Calculated properties

Q: What does LAK on r²SCAN geometries give for an O atom (bonded to 3 In and 1 Ga at 1.89 to 2.48 Å) in amorphous In-Ga-Zn-O (In:Ga:Zn = 2:1:1) (quenched sample no. 8, free of defects) (remark: such values missed their lab check; a learned potential made the glass)?
A: The ¹⁷O quadrupolar coupling constant C_Q is -3.59 MHz.

Q: What does r2SCAN give for an O atom (bonded to 1 In and 3 Zn; 3.92 Å from the defect) at an O vacancy (charge 0; the missing O was bonded to 1 In and 3 Zn; nearest metals Zn at 1.7 Å, Zn at 1.9 Å, Zn at 2.0 Å, In at 2.6 Å and Zn at 3.1 Å) in non-crystalline In-Zn oxide of metal composition In:Zn = 1:5 (remark: such values missed their lab check; a learned potential made the glass; it may ionize in a larger cell)?
A: The ¹⁷O quadrupolar coupling constant C_Q is -2.18 MHz and the η$_{Q}$ is 0.33.

Task: estimate the HSE06 on r²SCAN geometries result for an O atom (bonded to 2 Ga and 1 Zn; 3.47 Å from the defect) at an O vacancy with one H 2.2 Å away (charge -1; as H on metal; the missing O was bonded to 2 Ga and 1 Zn; the metals nearest to the vacant site are Ga at 1.4 Å, Ga at 1.6 Å, Zn at 2.4 Å, Ga at 2.7 Å and Zn at 3.1 Å) in amorphous Ga-Zn oxide (Ga:Zn = 5:1) (remark: such values missed their lab check; a learned potential made the glass; metals trap two of the electrons; the sign means little, as η is near 1).
Answer: ¹⁷O quadrupolar coupling constant C_Q 4.72 MHz

Q: What does LAK on r²SCAN geometries give for an O atom (bonded to 1 Ga and 2 Zn; 2.67 Å from the defect) at an O vacancy (charge +2; the missing O was bonded to 1 Ga and 2 Zn; nearest metals Zn at 2.3 Å, Zn at 2.6 Å, Ga at 2.9 Å, Zn at 3.1 Å and Zn at 3.1 Å) in non-crystalline Ga-Zn oxide of metal composition Ga:Zn = 1:2 (remark: such values missed their lab check; a learned potential made the glass)?
A: The ¹⁷O quadrupolar coupling constant C_Q is -4.22 MHz.

Task: estimate the LAK on r²SCAN geometries result for an O atom (bonded to 3 Ga; 2.60 Å from the defect) at an O vacancy holding two H (charge +2; as one H on metal and a hydroxyl; the missing O was bonded to 2 Ga and 1 Zn; nearest metals Ga at 1.7 Å, Ga at 1.9 Å, Zn at 2.3 Å, Zn at 2.7 Å and Ga at 3.4 Å) in amorphous Ga-Zn oxide (Ga:Zn = 1:1) (remark: such values missed their lab check; a learned potential made the glass).
Answer: ¹⁷O quadrupolar coupling constant C_Q 4.21 MHz

Q: What does HSE06 on r²SCAN geometries give for an O atom (bonded to 3 In; 2.27 Å from the defect) at interstitial H (charge -1; as H on metal; nearest metals Zn at 1.7 Å, In at 1.9 Å, In at 2.7 Å, In at 3.3 Å and Ga at 3.3 Å) in amorphous In-Ga-Zn-O (In:Ga:Zn = 5:1:3) (remark: such values missed their lab check; a learned potential made the glass; usually not the lowest form at this charge)?
A: The ¹⁷O quadrupolar coupling constant C_Q is 5.97 MHz.

Task: estimate the r2SCAN result for an O atom (bonded to 4 In; 3.49 Å from the defect) at an O vacancy (charge 0; the missing O was bonded to 3 In and 1 Zn; nearest metals In at 1.6 Å, Zn at 1.8 Å, In at 2.0 Å, In at 2.9 Å and In at 3.7 Å) in amorphous In-Zn oxide (In:Zn = 2:1) (remark: such values missed their lab check; a learned potential made the glass; includes a lasting rearrangement of the glass).
Answer: ¹⁷O quadrupolar coupling constant C_Q -3.65 MHz and η$_{Q}$ 0.74

Q: What does LAK on r²SCAN geometries give for an O atom (bonded to 4 Zn; 3.32 Å from the defect) at an O vacancy (charge +2; the missing O was bonded to 5 Zn; nearest metals Zn at 2.3 Å, Zn at 2.3 Å, Zn at 2.4 Å, Zn at 2.6 Å and Zn at 2.7 Å) in non-crystalline Ga-Zn oxide of metal composition Ga:Zn = 1:5 (remark: such values missed their lab check; a learned potential made the glass; includes a lasting rearrangement of the glass)?
A: The ¹⁷O quadrupolar coupling constant C_Q is 3.12 MHz.

Task: estimate the r²SCAN with semicore states result for an O atom (bonded to 2 Ga and 1 Zn at 1.81 to 1.95 Å) (the lower in coupling of 2 such) in non-crystalline Ga-Zn oxide of metal composition Ga:Zn = 2:1 (quenched sample no. 7, free of defects) (remark: such values missed their lab check; a learned potential made the glass).
Answer: ¹⁷O quadrupolar coupling constant C_Q 4.74 MHz

Q: What does r2SCAN give for an O atom (bonded to 1 In and 3 Zn; 3.20 Å from the defect) at an O vacancy holding two H (charge 0; as two H on metals; the missing O was bonded to 4 In; nearest metals In at 2.2 Å, In at 2.3 Å, In at 2.4 Å, In at 2.8 Å and Zn at 3.0 Å) in amorphous In-Ga-Zn-O (In:Ga:Zn = 2:1:3) (remark: such values missed their lab check; a learned potential made the glass)?
A: The ¹⁷O quadrupolar coupling constant C_Q is 1.28 MHz and the η$_{Q}$ is 0.19.

Task: estimate the r2SCAN result for an O atom (bonded to 3 In; 3.76 Å from the defect) at an O vacancy holding one H (charge -1; as H on metal; the missing O was bonded to 2 In, 1 Ga and 1 Zn; nearest metals Zn at 2.0 Å, In at 2.2 Å, In at 2.3 Å, Ga at 2.5 Å and Ga at 3.3 Å) in amorphous In-Ga-Zn-O (In:Ga:Zn = 4:1:1) (remark: such values missed their lab check; a learned potential made the glass; it may ionize in a larger cell; metals trap two of the electrons, and in HSE06 such forms are almost never as stable as charge +1).
Answer: ¹⁷O quadrupolar coupling constant C_Q 5.14 MHz and η$_{Q}$ 0.26

Q: What does LAK on r²SCAN geometries give for an O atom (bonded to 3 Ga at 1.86 to 1.87 Å) in amorphous In-Ga-Zn-O (In:Ga:Zn = 3:2:1) (quenched sample no. 5, free of defects) (remark: such values missed their lab check; a learned potential made the glass)?
A: The ¹⁷O quadrupolar coupling constant C_Q is 5.27 MHz.

Task: estimate the r²SCAN with semicore states result for an O atom (bonded to 3 In and 1 Zn at 2.10 to 2.24 Å) in amorphous In-Ga-Zn-O (In:Ga:Zn = 2:1:2) (quenched sample no. 6, free of defects) (remark: such values missed their lab check; a learned potential made the glass).
Answer: ¹⁷O quadrupolar coupling constant C_Q 2.18 MHz

Q: What does r²SCAN with semicore states give for an O atom (bonded to 1 In and 2 Ga at 1.82 to 2.12 Å) in non-crystalline In-Ga oxide of metal composition In:Ga = 1:5 (quenched sample no. 5, free of defects) (remark: such values missed their lab check; a learned potential made the glass)?
A: The ¹⁷O quadrupolar coupling constant C_Q is 3.54 MHz.

Task: estimate the LAK on r²SCAN geometries result for an O atom (neighbours Zn at 1.87 Å (which has 3 O), Zn at 2.02 Å (4 O), Zn at 2.08 Å (4 O), In at 2.26 Å (5 O); 1.49 Å from the defect) at an O vacancy (charge +2; the missing O was bonded to 1 In and 3 Zn; nearest metals Zn at 2.1 Å, Zn at 2.1 Å, In at 2.5 Å, Zn at 2.8 Å and In at 3.3 Å) in non-crystalline In-Zn oxide of metal composition In:Zn = 1:3 (remark: such values missed their lab check; a learned potential made the glass; the sign means little, as η is near 1).
Answer: ¹⁷O quadrupolar coupling constant C_Q -1.27 MHz and η$_{Q}$ 0.60

Task: estimate the r2SCAN result for an O atom (bonded to 3 In; 3.25 Å from the defect) at interstitial H (charge +1; as a hydroxyl; nearest metals Zn at 2.4 Å, Zn at 2.4 Å, Zn at 2.5 Å, In at 2.7 Å and Zn at 2.8 Å) in amorphous In-Ga-Zn-O (In:Ga:Zn = 1:1:2) (remark: such values missed their lab check; a learned potential made the glass; includes a lasting rearrangement of the glass).
Answer: ¹⁷O quadrupolar coupling constant C_Q 6.23 MHz and η$_{Q}$ 0.11

Q: What does LAK on r²SCAN geometries give for an O atom (bonded to 3 In; 2.97 Å from the defect) at an O vacancy holding one H (charge +1; as H on metal; the missing O was bonded to 1 In and 2 Ga; nearest metals Ga at 1.9 Å, Ga at 2.2 Å, In at 2.8 Å, In at 3.4 Å and In at 3.5 Å) in amorphous In-Ga-Zn-O (In:Ga:Zn = 3:1:1) (remark: such values missed their lab check; a learned potential made the glass)?
A: The ¹⁷O quadrupolar coupling constant C_Q is 4.02 MHz.

Task: estimate the r2SCAN result for an O atom (bonded to 3 In; to 4 In without the defect; 3.64 Å from the defect) at interstitial H (charge +1; as a hydroxyl; nearest metals Zn at 2.3 Å, In at 2.4 Å, In at 2.4 Å, In at 2.6 Å and In at 3.7 Å) in non-crystalline In-Zn oxide of metal composition In:Zn = 5:1 (remark: such values missed their lab check; a learned potential made the glass).
Answer: ¹⁷O quadrupolar coupling constant C_Q 5.35 MHz and η$_{Q}$ 0.43

Task: estimate the r²SCAN with semicore states result for an O atom (bonded to 3 In and 1 Zn at 2.02 to 2.24 Å) in amorphous In-Zn oxide (In:Zn = 1:1) (defect-free, quenched sample 6) (remark: such values missed their lab check; a learned potential made the glass).
Answer: ¹⁷O quadrupolar coupling constant C_Q 2.32 MHz

Q: What does LAK on r²SCAN geometries give for an O atom (bonded to 1 In, 1 Ga and 1 Zn; 2.57 Å from the defect) at an O vacancy holding two H (charge 0; as two H on metals; the missing O was bonded to 1 In, 1 Ga and 1 Zn; nearest metals Ga at 1.7 Å, Zn at 2.1 Å, In at 2.3 Å, Ga at 3.3 Å and Ga at 3.7 Å) in amorphous In-Ga-Zn-O (In:Ga:Zn = 1:4:1) (remark: such values missed their lab check; a learned potential made the glass; the sign means little, as η is near 1)?
A: The ¹⁷O quadrupolar coupling constant C_Q is -3.93 MHz.

Q: What does HSE06 on r²SCAN geometries give for an O atom (bonded to 1 In and 2 Ga; 2.70 Å from the defect) at an O vacancy with one H 2.0 Å away (charge -1; as H on metal; the missing O was bonded to 1 In and 2 Ga; the metals nearest to the vacant site are In at 1.5 Å, Ga at 2.0 Å, Ga at 2.6 Å, Zn at 3.3 Å and Ga at 3.4 Å) in amorphous In-Ga-Zn oxide (In:Ga:Zn = 2:3:1) (remark: such values missed their lab check; a learned potential made the glass; it may ionize in a larger cell; metals trap two of the electrons, and in HSE06 such forms are almost never as stable as charge +1; the sign means little, as η is near 1)?
A: The ¹⁷O quadrupolar coupling constant C_Q is 3.27 MHz.

Q: What does LAK on r²SCAN geometries give for an O atom (bonded to 1 Ga and 2 Zn at 1.83 to 2.02 Å) in amorphous In-Ga-Zn-O (In:Ga:Zn = 1:3:6) (quenched sample no. 6, free of defects) (remark: such values missed their lab check; a learned potential made the glass)?
A: The ¹⁷O quadrupolar coupling constant C_Q is 4.70 MHz.

Task: estimate the LAK on r²SCAN geometries result for an O atom (bonded to 3 In; 3.23 Å from the defect) at two interstitial H from a split H2 (charge 0; as one H on metal and a hydroxyl; the metals nearest to either H are In at 1.7 Å, Ga at 2.5 Å, In at 2.7 Å, In at 2.8 Å and In at 3.0 Å) in amorphous In-Ga oxide (In:Ga = 2:1) (remark: such values missed their lab check; a learned potential made the glass).
Answer: ¹⁷O quadrupolar coupling constant C_Q 4.00 MHz

Task: estimate the LAK on r²SCAN geometries result for an O atom (bonded to 1 In and 2 Zn; 3.77 Å from the defect) at interstitial H (charge +1; as a hydroxyl; nearest metals Zn at 2.4 Å, Zn at 2.5 Å, In at 2.7 Å, In at 2.7 Å and Zn at 3.0 Å) in amorphous In-Zn oxide (In:Zn = 1:2) (remark: such values missed their lab check; a learned potential made the glass).
Answer: ¹⁷O quadrupolar coupling constant C_Q 4.85 MHz

Q: What does HSE06 on r²SCAN geometries give for an O atom (bonded to 2 In and 1 Ga; 2.81 Å from the defect) at interstitial H (charge -1; as a hydroxyl; nearest metals Ga at 2.4 Å, Ga at 2.5 Å, Ga at 2.6 Å, Ga at 2.6 Å and In at 2.8 Å) in non-crystalline In-Ga oxide of metal composition In:Ga = 1:2 (remark: such values missed their lab check; a learned potential made the glass; metals trap two of the electrons, and in HSE06 such forms are almost never as stable as charge +1; includes a lasting rearrangement of the glass)?
A: The ¹⁷O quadrupolar coupling constant C_Q is 5.84 MHz.

Task: estimate the r2SCAN result for an O atom (bonded to 4 In; 3.19 Å from the defect) at an O vacancy holding one H (charge -1; as H on metal; the missing O was bonded to 4 In; nearest metals In at 1.7 Å, In at 2.3 Å, In at 2.4 Å, In at 2.7 Å and In at 3.2 Å) in amorphous In-Ga oxide (In:Ga = 3:1) (remark: such values missed their lab check; a learned potential made the glass; it may ionize in a larger cell; metals trap two of the electrons, and in HSE06 such forms are almost never as stable as charge +1).
Answer: ¹⁷O quadrupolar coupling constant C_Q 3.72 MHz and η$_{Q}$ 0.70

Task: estimate the HSE06 on r²SCAN geometries result for an O atom (bonded to 3 Ga; 3.82 Å from the defect) at interstitial H (charge +1; as a hydroxyl; nearest metals Ga at 2.5 Å, Ga at 2.5 Å, Zn at 2.9 Å, In at 3.0 Å and In at 4.0 Å) in amorphous In-Ga-Zn oxide (In:Ga:Zn = 1:2:1) (remark: such values missed their lab check; a learned potential made the glass; includes a lasting rearrangement of the glass).
Answer: ¹⁷O quadrupolar coupling constant C_Q 5.93 MHz

Q: What does HSE06 on r²SCAN geometries give for an O atom (bonded to 3 In; 2.44 Å from the defect) at an O vacancy (charge 0; the missing O was bonded to 2 In, 1 Ga and 1 Zn; nearest metals In at 1.4 Å, Ga at 1.7 Å, In at 2.5 Å, Zn at 2.6 Å and In at 3.5 Å) in amorphous In-Ga-Zn oxide (In:Ga:Zn = 10:1:1) (remark: such values missed their lab check; a learned potential made the glass)?
A: The ¹⁷O quadrupolar coupling constant C_Q is 5.00 MHz.

Q: What does LAK on r²SCAN geometries give for an O atom (bonded to 1 In and 2 Ga; to 1 In, 1 Ga and 1 Zn without the defect; 3.71 Å from the defect) at interstitial H (charge -1; as a hydroxyl; nearest metals Ga at 2.4 Å, Ga at 2.6 Å, Ga at 2.6 Å, Zn at 2.7 Å and Zn at 2.8 Å) in amorphous In-Ga-Zn-O (In:Ga:Zn = 1:1:4) (remark: such values missed their lab check; a learned potential made the glass; it may ionize in a larger cell; metals trap two of the electrons, and in HSE06 such forms are almost never as stable as charge +1; includes a lasting rearrangement of the glass)?
A: The ¹⁷O quadrupolar coupling constant C_Q is -3.55 MHz.

Q: What does LAK on r²SCAN geometries give for an O atom (bonded to 3 In; 2.27 Å from the defect) at interstitial H (charge -1; as a hydroxyl; nearest metals In at 2.5 Å, In at 2.7 Å, In at 2.9 Å, In at 2.9 Å and In at 3.1 Å) in In$_{2}$O$_{3}$ in the amorphous state (remark: such values missed their lab check; a learned potential made the glass; the structure isn't a minimum in HSE06; it may ionize in a larger cell; metals trap two of the electrons, and in HSE06 such forms are almost never as stable as charge +1)?
A: The ¹⁷O quadrupolar coupling constant C_Q is 4.52 MHz.

Task: estimate the LAK on r²SCAN geometries result for an O atom (bonded to 1 In and 2 Ga; 2.90 Å from the defect) at an O vacancy (charge 0; the missing O was bonded to 1 In and 2 Zn; nearest metals Zn at 1.8 Å, In at 1.8 Å, Zn at 1.8 Å, In at 3.4 Å and In at 3.4 Å) in amorphous In-Ga-Zn-O (In:Ga:Zn = 1:3:2) (remark: such values missed their lab check; a learned potential made the glass).
Answer: ¹⁷O quadrupolar coupling constant C_Q 3.49 MHz